DFT results

compound	symmetry	system	method	remark	result
BaCu2Ge	Pmmn, #59	-	r2SCAN	-	net moment 0.00 μB per atom
HfCoSn	P-62m, #189	-	r2SCAN	-	net moment 0.00 μB per atom
Cd3Zn2TeSe4	Imm2, #44	-	HSE06	-	calculated least direct gap 1.28 eV
Hf2(CN2)N2	P-3m1, #164	-	rev-vdW-DF2	-	net moment 0.00 μB per atom
Ti3O3N2	Cmcm	(100) surface	r2SCAN	-	surface energy 1.06 J/m²
indium fluoride	R-3c, #167	(11-23)-oriented surface	r²SCAN+rVV10	-	ionization potential 8.85 eV
BaZn2Sn2	P4/nmm, #129	-	r²SCAN, from the optical spectrum	-	plasma energy of the free electrons 4.65 eV
niobium dioxyfluoride	Cc, #9	(11-1)-oriented surface	r2SCAN	-	surface energy 0.66 J/m²
Zn3Al2Te6	R3, #146	-	HSE06	-	least vertical distance from the electrons' band to the next, near its edge, in HSE06, up to 5 eV 0.07 eV; greater of the two carriers' density-of-states masses in HSE06 1.05 mₑ
copper(I) azide	I4_1/amd, #141	-	Meep, on r²SCAN+rVV10 with the gap of HSE06	-	wire-grid extinction ratio at 193 nm 15.5 dB; wire-grid transmittance at 193 nm 32 %
Al8SbAs7	F-43m, #216	-	Slack's formula on r²SCAN's elastic constants	-	lattice thermal conductivity at 300 K by Slack's formula 6.5 W/(m K)
Li2PdF6	P42/mnm	-	r²SCAN0	without LO-TO splitting	top optical phonon 688 cm⁻¹
bismuth oxysulfide	I4/mmm, #139	-	r²SCAN+rVV10	-	density 9.16 g/cm³; energy above competing phases -45 meV/atom; cohesive energy 3.89 eV/atom
Mg2Pd3In3	R-3m, #166	-	r2SCAN	-	volume 20.0 Å³ per atom
La4IrSe3	Cmmm, #65	-	r²SCAN+rVV10	-	net moment 0.00 μB per atom
BaYZn3GaO7	P6_3mc, #186	-	r2SCAN	-	electronic permittivity by r2SCAN 3.77